| Compound | Symmetry | Functional | Remark | Mixing energy relative to Pb2TeBr2 and Pb2TeCl2 in the R-3m structure [meV atom⁻¹] |
|---|---|---|---|---|
| Pb4Te2BrCl3 | Cm | MS-B86bl | doubtful: it includes the strain energy of another functional's geometry | -0.414 |
| Pb2TeBrCl | C2/m | MS-B86bl | doubtful: it includes the strain energy of another functional's geometry | -0.741 |